| Formula | System | Theory | Remark | Free-surface segregation energy from a substitutional site in bulk CuAl2 (negative if bound) (antisite atom on the TaN fracture surface) [eV] |
|---|---|---|---|---|
| Cu substituting for Al at the metastable form of the coincidence interface of Al-terminated θ-CuAl2(001) with Ta-terminated WC-type TaN(0001) | one antisite atom per 1.08 nm², matched at 3:15 surface cells, rotated by 15°, TaN strained by 0.1% and -3.7% | r2SCAN meta-GGA | not checked against measurements; an idealized interface, with no sites tried inside the TaN; the clean interface may be only metastable; the host has moments that may be an artifact; the conductor would break within itself first; the fracture surfaces are metastable | -1.04 |